DFT results

We ran HSE06 on an interstitial H atom near the interface of a HfSiO₄ layer on Si(001) (0.1 Å into the Si from interface 1, the upper (001) face of Si against HfSiO4, bonded to 1 O at charge +1, bonded to 1 Si at charge -1) (remark: one site in one model; a metastable level; its rebonding leaves an atom further out short of a bond; its depth differs with its charge; this method missed its lab check) and found that its ε(0/-1) − E_VBM, Si is 0.15 eV, its Ec − E(0/-1), Si is 0.98 eV, its ε(0/-1) − E_VBM, a-HfSiO₄ is 2.91 eV and its trap depth below the conduction band of amorphous HfSiO₄, 0/-1 transition is 2.99 eV.

When a near-interfacial V_Si center in a SiO₂-on-Si(111) stack (4.7 Å into the Si from interface 2, at a site bonded to 4 Si) is calculated with r2SCAN (remark: one site in one model; one charge is only metastable; a nearby site is lower; a lower state of another sort isn't counted; includes a wider rearrangement of the stack; its rebonding leaves an atom further out short of a bond; not converged with the cell's size; the same calculation in HSE06 missed its lab check), the ε(+2/+1) − E_VBM, Si is -0.53 eV.

When a Si vacancy with added 3 H near the interface of Si4O5N2 on Si(001) (3.4 Å into the Si from interface 1) is calculated with TASK (remark: one site in one model; the same calculation in HSE06 missed its lab check), the ε(0/-1) − E_VBM, Si is 0.85 eV.